Simulation summary

We ran rVV10 on C10H8BI2N2 in #2 and found that its E_f is -0.16 eV atom⁻¹.
When NaCl-type NaH is calculated with PBEsol, the GH is 20.30 GPa, the Young's modulus E in the Hill approximation is 47.51 GPa, the C11 is 47.31 GPa, the C12 is 12.32 GPa and the C44 is 22.43 GPa.